DFT results

Compound; Space group; System; Functional; Remark; Result
reaction Co(CO)3(NO)(g) + 2 SiH3CH3(g) → CoSi2(s) + 3 CO(g) + 2 H2(g) + NO(g) + 2 CH4(g); -; -; ωB97M(2) with measured sublimation enthalpies and rev-vdW-DF2's formation energy of the solid; the same calculation in ωB97M-V missed its lab check; reaction enthalpy at 298 K 2.11 eV
hafnon (hafnium(IV) silicate); -; Mo atom occupying a Si lattice site; DD-RSH-CAM; -; "zero phonon line (electron capture at charge +1) 4.45 eV; relaxation energy (electron capture at charge +1) 1.24 eV; mean phonon energy (electron capture at charge +1) 100 meV; lower bound on the Huang Rhys factor (electron capture at charge +1) 12.5; classical barrier to nonradiative capture (electron capture at charge +1) 2.08 eV; emission peak if radiative (electron capture at charge +1) 3.21 eV"
amorphous indium gallium zinc oxide with an atomic ratio of In:Ga:Zn = 1:1:4; -; "O atom (neighbours Ga at 1.82 Å (which has 4 O), Zn at 1.94 Å (4 O), Zn at 2.02 Å (4 O); 2.57 Å from the defect) at interstitial H (charge -1; as H on metal; nearest metals Zn at 1.6 Å, Zn at 1.8 Å, In at 2.9 Å, Zn at 3.0 Å and In at 3.3 Å)"; r²SCAN; "such values missed their lab check; a learned potential made the glass; usually not the lowest form at this charge"; "quadrupole coupling C_Q of ¹⁷O 4.75 MHz; field-gradient asymmetry η 0.62"
an O vacancy in amorphous Ga-Zn oxide (Ga:Zn = 5:1); -; mean over sites; DD-PBE0; "a learned potential made the glass; not checked against measurements; in r2SCAN it would probably ionise first at most sites; a larger cell would probably lower r2SCAN's barrier at most sites"; lowest single-hop barrier (charge 0, the vacancy moves) 2.12 eV
rearranged form of hydroxylated hexagonal La2O3(0001), with OH, after replacing 2.5 OH per nm² by Cl; -; reaction OH(surface) + 1/2 Cl2(g) → Cl(surface) + 1/2 O2(g) + 1/2 H2(g), 1.20 nm² cell; HSE06//r²SCAN+rVV10; not checked against measurements; mean reaction energy (from zero up to this coverage) 0.56 eV
α-ThSi2-type LaSi2; I41/amd; (101) top surface, current along [010], single crystal with fully diffuse surfaces; r²SCAN + a Boltzmann size-effect model; "not checked against measurements; its bulk resistivity comes from a calculation that missed its lab check"; "square-wire resistivity at 295 K (5 nm wide) 45.2 μΩ cm; square-wire resistivity at 295 K (10 nm wide) 33.8 μΩ cm; square-wire resistivity at 295 K (20 nm wide) 27.8 μΩ cm"
a-Al2O3 (7.2 OH/nm²); -; reaction InCp → In* + C5H5* (InCp = (cyclopentadienyl)indium), cell footprint 1.11 nm²; ωB97M-V//r²SCAN+rVV10; "r2SCAN+rVV10 missed its lab check on barriers; a higher saddle may lie on the way; one patch of a glass that a learned potential made; other bonds change too; the adsorbed molecule has a nearly broken bond; the slab has a lower form"; activation barrier (from the adsorbed state) 0.93 eV
monoclinic ordered In0.125Al0.875N; Cm; Cr atom occupying an In lattice site, ordered alloy, chemical potentials referenced to the elemental phases; rev-vdW-DF2 with HSE06 band edges; not checked against measurements; "formation energy with Fermi level in mid gap -1.06 eV; most stable charge with Fermi level in mid gap 1 e"
isolated S adatom on a freestanding 2H-phase MoS2 monolayer biaxially stretched by 4%; -; -; HSE; -; "most stable charge with Fermi level in mid gap 0.00 e; only stable charge 0.00 e"
the aqueous cleavage of the Si-N bond of Si(OH)3-NH2 (a cluster model of silicon nitride) by water; -; 6 further explicit waters, in pure water, an alternative to the lowest path found, associative path; PBE0-D3(BJ)/SMD//B3LYP-D4; "this method missed its lab check; ωB97M-V's Si-N barriers are far below those from measured etch rates"; Gibbs energy barrier at 25 °C (largest rise from the reactants or any minimum reached first) 41.1 kJ/mol
BPSG with an atomic ratio B:P:Si = 3:2:14 (modeled as Si28B6P4O75); -; reaction P-O + HF → P-F + H-O of one molecule with one P-O bond, one site chosen for a low-lying TS, bond length 1.56 Å, attacked P neighbors: 4 O, leaving O neighbors: 1 P + 1 Si, P–O–Si angle: 147°; transition-state theory on r²SCAN+rVV10; "not checked against measurements; the glass is a bond-switching model; other bonds change too; the highest of 3 saddles; the H passes by way of another atom; a higher saddle may lie on the way; no tunnelling or back reaction"; "log10 of the prefactor in s⁻¹ (including the zero-point term, 25 °C) 12.9; log10 of the rate constant in s⁻¹ (once the molecule is beside the bond, 400 °C) 6.7; log10 of the rate per bond in s⁻¹ (in equilibrium with the gas at 1 bar, 400 °C) 2.2; log10 of the prefactor in s⁻¹ (including the zero-point term, 400 °C) 12.6; log10 of the rate constant in s⁻¹ (once the molecule is beside the bond, 900 °C) 9.1; log10 of the rate per bond in s⁻¹ (in equilibrium with the gas at 1 bar, 900 °C) 3.5"
1,2,4-triazole adsorbed on bare Cu2O(111); -; non-dissociative adsorption, θ = 0.81 nm⁻²; r²SCAN+rVV10; -; "shortest bond from adsorbate N to surface Cu 1.86 Å; shortest hydrogen bond (N-H···O, from the adsorbate's H to the acceptor) 1.68 Å; largest change in N-H bond length on adsorption 0.042 Å; largest change in C-N bond length on adsorption -0.018 Å; largest change in N-N bond length on adsorption 0.007 Å"